Computed values

Calculations on LaNb<sub>2</sub>N<sub>3</sub> (lanthanum niobium nitride) (space group Immm) with r2SCAN meta-GGA yield a colour CIELAB (L*) of 74, a colour CIELAB (a*) of 1, a colour CIELAB (b*) of 1 and a colour CIELAB (C*) of 2.

Calculations on Sr<sub>3</sub>Rh<sub>2</sub>Sb<sub>4</sub> (strontium rhodium antimonide) (space group C2/m) with r2SCAN+rVV10 yield a colour CIELAB (L*) of 73, a colour CIELAB (a*) of 0.00, a colour CIELAB (b*) of 6 and a colour CIELAB (C*) of 6.

With r2SCAN meta-GGA, we obtain for orthorhombic dimolybdenum carbide a colour CIELAB (L*) of 81, a colour CIELAB (a*) of -3, a colour CIELAB (b*) of 1 and a colour CIELAB (C*) of 3.

Calculations on SrRuGe (strontium ruthenium germanide) (space group P4/nmm) with r2SCAN+rVV10 yield a colour CIELAB (L*) of 71, a colour CIELAB (a*) of 1, a colour CIELAB (b*) of 3 and a colour CIELAB (C*) of 3.

With r2SCAN meta-GGA, we obtain for Zr<sub>6</sub>C<sub>2</sub>O<sub>3</sub>N (space group C2/m) a colour CIELAB (L*) of 87, a colour CIELAB (a*) of -2, a colour CIELAB (b*) of 7 and a colour CIELAB (C*) of 7.

With r2SCAN meta-GGA, we obtain for LaTaSi3 (space group P63/mmc) a colour CIELAB (L*) of 76, a colour CIELAB (a*) of -1, a colour CIELAB (b*) of 1 and a colour CIELAB (C*) of 2.

Calculations on the Zr-Cu compound Zr<sub>2</sub>Cu (space group I4/mcm) with r2SCAN meta-GGA yield a colour CIELAB (L*) of 82, a colour CIELAB (a*) of 2, a colour CIELAB (b*) of 6 and a colour CIELAB (C*) of 6.

With r2SCAN meta-GGA, we obtain for the Ta-Cu-Zn compound TaCuZn<sub>2</sub> (space group P4mm) a colour CIELAB (L*) of 74, a colour CIELAB (a*) of -2, a colour CIELAB (b*) of -3 and a colour CIELAB (C*) of 3.

Calculations on the Mo-Cr-Ni compound MoCr<sub>2</sub>Ni<sub>9</sub> (space group P4/mmm) with r2SCAN meta-GGA yield a colour CIELAB (L*) of 85, a colour CIELAB (a*) of 0.00, a colour CIELAB (b*) of -1 and a colour CIELAB (C*) of 1.

With r2SCAN meta-GGA, we obtain for Ta5Mn4Ru (space group P4/mmm) a colour CIELAB (L*) of 81, a colour CIELAB (a*) of -1, a colour CIELAB (b*) of 0.00 and a colour CIELAB (C*) of 1.

With r2SCAN meta-GGA, we obtain for the Rh-In-Sn compound Rh<sub>3</sub>In<sub>2</sub>Sn<sub>2</sub> (space group R-3m) a colour CIELAB (L*) of 75, a colour CIELAB (a*) of 5, a colour CIELAB (b*) of 3 and a colour CIELAB (C*) of 6.